First-principles data

melt-quenched amorphous InGaZnO4 (quench rate 270 K/ps), Zn atom (with a share of the trapped electrons; neighbours O at 1.91, 1.94 and 1.94 Å; nearest metal Zn at 2.42 Å; 3.64 Å from the defect) at interstitial H (charge -1; as a hydroxyl; nearest metals In at 2.7 Å, In at 2.8 Å, Ga at 3.2 Å, In at 3.5 Å and Zn at 3.5 Å); r²SCAN (remark: a learned potential made the glass; it may ionize in a larger cell; metals trap two of the electrons, and in HSE06 such forms are almost never as stable as charge +1); change in s-orbital occupation in the atomic sphere relative to the same atom in the defect-free structure 0.05